Simulation summary

double perovskite Sr$_2$ScSbO$_6$ (space group P2$_1$/c, #14)
functional: DFT (r2SCAN)
density-of-states mass of the electrons: 0.73 mₑ
density-of-states mass of the holes: 8.65 mₑ
electrons' least distance to the next band, among the states near their edge: 0.00 eV
electron mass in the lightest direction: 0.62 mₑ
electron mass in the heaviest direction: 0.69 mₑ
distance from the electrons' edge to the other spin's: 0.00 eV

CaSm$_2$Se$_4$ (space group I-42d, #122)
functional: HSEsol, of the electrons alone, at long wavelengths
birefringence: 0.002
refractive index: 2.830

Co$_3$BeSi$_4$ (space group R-3m, #166)
functional: DFT (r2SCAN)
density: 5.37 g/cm³
energy above competing phases: 30 meV/atom
cohesive energy: 4.97 eV/atom
states at Fermi level: 0.44 per eV per atom

KMnCrO$_4$F (space group Pna2$_1$, #33)
functional: DFT (r2SCAN)
volume: 15.5 Å³/atom

Ca$_2$TaN$_3$ (space group Cmc2$_1$, #36)
functional: DFT (r2SCAN)
bulk modulus: 95 GPa

RbGdTi$_2$O$_6$ (space group Cmc2$_1$, #36)
functional: DFT (r2SCAN)
bulk modulus: 91 GPa

magnesium hydride (MgH$_2$) (space group P-3m1, #164), temperature: 300
functional: Boltzmann equation in PET-MAD, on a structure that the potential relaxed and DFT didn't
share of the lattice thermal conductivity that is tunnelling between modes at 300 K by the Boltzmann equation in a learned potential: 1.00 %
share of the heat-carrying phonons' scattering that is by four-phonon collisions at 300 K by the Boltzmann equation in a learned potential: 9.0 %
free path beyond which half of the heat is carried at 300 K by the Boltzmann equation in a learned potential: 25.8 nm
lattice thermal conductivity along a at 300 K by the Boltzmann equation in a learned potential: 22.77 W/(m K)
lattice thermal conductivity along b at 300 K by the Boltzmann equation in a learned potential: 22.77 W/(m K)
lattice thermal conductivity along c at 300 K by the Boltzmann equation in a learned potential: 1.93 W/(m K)

SiP6SeCl2 (space group P21/c), gap: HSE06, wavelength: 589, thickness: 500
functional: r2SCAN with independent particles and HSE06's gap
spread of the onset of absorption between polarisations: 1.77 eV
absorption coefficient at 589 nm: 4.35 per μm
limiting solar efficiency of a film 500 nm thick: 27.2 %
electronic permittivity by independent particles: 7.25

scheelite-type zirconium germanate
functional: DD-r2SCANH with spin-orbit coupling
theoretical band gap: 6.68 eV

Bi$_3$Te (space group P-3m1, #164)
functional: r2SCAN+rVV10
plasma frequency along a: 3.71 eV
plasma frequency along b: 3.71 eV
plasma frequency along c: 3.57 eV
highest plasma frequency of any direction: 3.71 eV

TaMo (space group Pm-3m)
functional: DFT (r2SCAN)
bulk modulus: 241 GPa

LiCa$_2$AlC$_2$ (space group Ibam, #72)
functional: G0W0@HSE06 with spin-orbit coupling
inversion energy by G0W0 (negative if inverted): 1.81 eV
margin of the class by G0W0: 1.81 eV

RbKHfTaON$_3$ (space group Pbca, #61)
functional: hybrid DFT (HSE06)
theoretical least direct gap: 3.25 eV

MgNb$_2$O$_4$ (space group R3m, #160)
functional: r2SCAN+rVV10
volume: 10.9 Å³/atom

Mo$_6$OsGe (space group Pm-3, #200), (110) slab
functional: DFT (r2SCAN)
surface energy: 2.88 J/m2

Pb$_2$TiSnO$_6$ (space group P4mm, #99)
functional: DFT (r2SCAN)
density: 8.48 g/cm³
energy above competing phases: 35 meV/atom
cohesive energy: 5.12 eV/atom

Y$_3$N$_2$S (space group P-3m1, #164)
functional: DFT (r2SCAN)
contrast of the reflectance between polarisations at 555 nm: 11 points

Ge$_3$AsP$_3$ (space group Pnma, #62), temperature: 300
functional: DFT (r2SCAN)
lattice thermal conductivity along c at 300 K by the Boltzmann equation in r2SCAN: 37.99 W/(m K)

BeSiS$_3$ (space group Pmna, #53)
functional: DFT (r2SCAN)
formation energy: -0.91 eV/atom

IST (In$_3$SbTe$_2$) (space group Immm, #71)
functional: DFT (r2SCAN)
density: 6.79 g/cm³
energy above competing phases: 86 meV/atom
cohesive energy: 2.69 eV/atom
states at Fermi level: 0.28 per eV per atom

molybdenum difluoride dioxide (MoO$_2$F$_2$) (space group R32, #155)
functional: DFT (r2SCAN)
highest vibration at Γ, without the longitudinal shift: 1011 cm⁻¹
strongest Raman line between 700 and 1400 cm⁻¹: 870 cm⁻¹
scattering efficiency of the strongest Raman line between 700 and 1400 cm⁻¹: 1405.0 10⁻⁹ per cm and steradian
share of the strongest Raman line between 700 and 1400 cm⁻¹ in the spectrum's area: 55 %
scattering efficiency of all the Raman lines between 700 and 1400 cm⁻¹, longitudinal ones aside: 1738.7 10⁻⁹ per cm and steradian

TlPbMn$_2$SeBr$_5$ (space group Amm2, #38)
functional: HSEsol
theoretical band gap: 3.50 eV

Sr$_4$Ga$_8$Ge$_{15}$ (space group R3, #146)
functional: r2SCAN+rVV10
density: 5.45 g/cm³
energy above competing phases: -4 meV/atom
cohesive energy: 3.78 eV/atom
experimental value: Sr4Ga8Ge15 (Pm-3n): density = 5.4 g/cm³ (X-ray density from lattice parameters)

CuAl$_4$ (space group P4/nmm, #129)
functional: DFT (r2SCAN)
volume: 15.1 Å³/atom

TaVMnCo$_2$NiSb$_3$ (space group Cm, #8), double counting: fixed, bands: r2scan, kelvin: 600
functional: r2SCAN+DMFT at 600 K with a fixed double counting
resistivity's change with a tenth of the assumed scattering rate: 26 %
paramagnet's power factor at 600 K by DMFT: 16.4 μW/(cm K²)
paramagnet's electronic thermal conductivity at 600 K by DMFT: 1.8 W/(m K)

Sc$_2$TiS$_5$ (space group C2, #5)
functional: DFT (r2SCAN)
energy above competing phases: 46 meV/atom

LiNi$_3$AlO$_8$ (space group R-3m, #166)
functional: r2SCAN+U
shear modulus: 89 GPa
Young's modulus: 218 GPa

V$_3$W$_6$Mo$_2$ (space group C2/m, #12), (401) slab
functional: DFT (r2SCAN)
work function: 3.96 eV

ZnWN2 (space group P3m1)
functional: hybrid DFT (HSE06)
theoretical least direct gap: 1.92 eV
density: 11.00 g/cm³
energy above competing phases: 8 meV/atom

Cs$_2$BeSnTe$_4$ (space group C2/c, #15), temperature: 300
functional: DFT (r2SCAN)
lattice thermal conductivity in its best direction at 300 K by the Boltzmann equation in r2SCAN: 0.39 W/(m K)
mean lattice thermal conductivity with one isotope of each element at 300 K by the Boltzmann equation in r2SCAN: 0.33 W/(m K)
share of the heat-carrying phonons' scattering that is by four-phonon collisions at 300 K by the Boltzmann equation in r2SCAN: 15.6 %
free path beyond which half of the heat is carried at 300 K by the Boltzmann equation in r2SCAN: 19.6 nm
lattice thermal conductivity along a at 300 K by the Boltzmann equation in r2SCAN: 0.38 W/(m K)
lattice thermal conductivity along b at 300 K by the Boltzmann equation in r2SCAN: 0.38 W/(m K)

TaO2 (space group I41/amd)
functional: DFT (r2SCAN)
shear modulus: 108 GPa
Young's modulus: 279 GPa

selenium monosulfide (SeS) (space group P3$_2$21, #154)
functional: DD-r2SCANH with spin-orbit coupling
theoretical band gap: 2.56 eV